Calculated properties

When Sn$_2$SSe in #166 is calculated with DFT (PBEsol), the formation energy per atom is -0.45 eV/atom.
When B13C2 in R-3m is calculated with RPBE, the formation energy per atom is -0.10 eV/atom.
When MnFeCo6 in P4/mmm is calculated with DFT (PBE) (remark: doubtful: it includes the strain energy of another functional's geometry), the formation energy per atom is 0.15 eV/atom.
When W$_4$SiGe$_5$ in #44 is calculated with DFT-LDA (remark: doubtful: it includes the strain energy of another functional's geometry), the formation energy per atom is 0.89 eV/atom.
When TiHfPb$_2$O$_6$ in #99 is calculated with DFT (PBE), the formation energy per atom is -2.44 eV/atom.
When NbMoS4 in P-3m1 is calculated with DFT (PBEsol) (remark: doubtful: it includes the strain energy of another functional's geometry), the formation energy per atom is -1.21 eV/atom.
We ran DFT (PBE) on SnGe in #186 and found that its formation energy per atom is 0.04 eV/atom.
We ran BLYP on SnMo$_2$TiS$_8$ in #12 (remark: doubtful: it includes the strain energy of another functional's geometry) and found that its formation energy per atom is -0.70 eV/atom.
We ran DFT (PBEsol) on NbZrN$_2$ in #123 and found that its formation energy per atom is -1.58 eV/atom.
We ran DFT (PBE) on Mn$_2$NiSe$_4$ in #227 (remark: doubtful) and found that its formation energy per atom is -0.44 eV/atom.
When LaRbOSe in #25 is calculated with DFT (PBEsol), the formation energy per atom is -1.97 eV/atom.
When Ga2AlNAs2 in I-4m2 is calculated with DFT (PBE), the formation energy per atom is -0.18 eV/atom.
We ran SCAN on K$_2$AlBZrO$_6$ in #160 and found that its formation energy per atom is -2.87 eV/atom.
When NiPdCo$_6$ in #6 is calculated with LAK (remark: doubtful: it includes the strain energy of another functional's geometry), the formation energy per atom is 0.09 eV/atom.
We ran DFT-LDA on NaLiV2O4 in P-3m1 (remark: doubtful: it includes the strain energy of another functional's geometry) and found that its formation energy per atom is -2.60 eV/atom.
When Al$_9$NbW$_2$ in #2 is calculated with DFT (PBEsol) (remark: doubtful: it includes the strain energy of another functional's geometry), the formation energy per atom is -0.22 eV/atom.
We ran r2SCAN meta-GGA on Ga$_2$In$_2$PAs$_3$ in #160 (remark: doubtful: it includes the strain energy of another functional's geometry) and found that its formation energy per atom is -0.39 eV/atom.
We ran DFT (PBE) on AlPtMo$_3$Nb$_3$ in #25 (remark: doubtful: it includes the strain energy of another functional's geometry) and found that its formation energy per atom is -0.23 eV/atom.
When Na2PdAgF6 in Fm-3m is calculated with vdW-DF-cx, the formation energy per atom is -1.92 eV/atom.
When LaMg2Ge2 in P-3m1 is calculated with DFT (PBEsol), the formation energy per atom is -0.49 eV/atom.
When CrMoO6 in Cmmm is calculated with r2SCAN meta-GGA, the formation energy per atom is -1.60 eV/atom.
When Mg$_4$CuAs$_3$ in #187 is calculated with PBE+D3(BJ) (remark: doubtful: it includes the strain energy of another functional's geometry), the formation energy per atom is -0.18 eV/atom.
We ran PET-MAD-S 1.6 (machine-learned potential) on GaPbAg$_4$La$_2$ in #166 and found that its formation energy per atom is -0.31 eV/atom.
When CdGeCO in #160 is calculated with DFT (PBE) (remark: doubtful: it includes the strain energy of another functional's geometry), the formation energy per atom is 0.40 eV/atom.